Simulation summary

freestanding (001)-oriented monoclinic ZrO2 (P21/c) thin film with a thickness of 6 cation layers, 2×1, bare, 1 Sn for Zr per cell (54 Å²), dopants in the cation layer just beneath the outermost one
functional: LDA on r2SCAN+rVV10 geometries
remark: not checked against measurements
solution energy (taking up rutile SnO2 and giving off monoclinic ZrO2): 0.364 eV per Sn
change in E_vac(dopant side) − E_vac(far side) due to doping: 0.12 eV